Calculated properties

## La4CuZn(110) surface (P4/mmm), t_film = 5.2 Å
PBEsol results
surface energy: 0.88 J/m2

## Ba2Ag3In6 (P31m), neutral antisite In on the Ba sublattice (InBa), 33-atom simulation cell, with respect to the elemental phases
HSE06 results
remark: doubtful: it includes the strain energy of another functional's geometry
formation energy: 2.36 eV